First-principles data

Crystal & Symmetry & Case & Theory & Result \\
\hline
IrCu & R-3m & - & r²SCAN & DOS near EF (about ±0.4 eV) 0.961 states/eV per atom \\
Hf4CN3 & Pm-3m & neutral V_Hf center (next to 6 N), periodic cell with 32 atoms & vdW-DF & DOS near EF (about ±0.4 eV) 0.222 states/eV per atom \\
BaCu3Ga4 & P4/mmm & - & RPBE & DOS near EF (about ±0.4 eV) 0.454 states/eV per atom \\
hcp Ti & - & - & GGA-PBEsol & DOS near EF (about ±0.4 eV) 1.242 states/eV per atom \\
ZrMoS4 & P-6m2 & Nb_Mo center, 11.1% Nb doping & optB86b-vdW & DOS near EF (about ±0.4 eV) 0.247 states/eV per atom \\
TiMo2 & Fmmm & Zr_Ti center, 25% Zr doping & AM05 & DOS near EF (about ±0.4 eV) 0.937 states/eV per atom \\
Si4Ge3Sn & P3m1 & neutral Si vacancy (site 4 of 4), 32-atom cell & DFT-LDA & DOS near EF (about ±0.4 eV) 0.186 states/eV per atom \\
Si2CGe & P3m1 & P_Ge center, 11.1% P doping & GGA-PBEsol & DOS near EF (about ±0.4 eV) 0.247 states/eV per atom \\
Na2Re2AsP & P4mm & neutral P vacancy, under +3% of biaxial strain in the (001) plane, 24-atom cell & GGA-PBE & DOS near EF (about ±0.4 eV) 0.604 states/eV per atom \\
La2MnCoSn2 & P-4m2 & - & GGA-PBE & DOS near EF (about ±0.4 eV) 1.076 states/eV per atom; spin polarization near the Fermi level -24.66 %; max. atomic spin moment ms 3.482 Bohr magnetons \\
Ag2Au & C2/c & - & r²SCAN & DOS near EF (about ±0.4 eV) 0.248 states/eV per atom \\
BaN2 & C2/c & Se_N center, on 1 of 16 sublattice sites & r²SCAN & DOS near EF (about ±0.4 eV) 0.515 states/eV per atom \\
Cs4Au7Sn2 & R-3m & In_Sn center, on 1 of 4 sublattice sites & GGA-PBEsol & DOS near EF (about ±0.4 eV) 0.246 states/eV per atom \\
TiN & I4/mmm & - & vdW-DF-cx & DOS near EF (about ±0.4 eV) 0.424 states/eV per atom \\
Pt3Bi2S2 & I213 & - & GGA-PBE & DOS near EF (about ±0.4 eV) 0.245 states/eV per atom \\
AuCuSn2 & P312 & Ag_Cu center (site 1 of 3), 16.7% Ag doping & DFT-LDA & DOS near EF (about ±0.4 eV) 0.359 states/eV per atom \\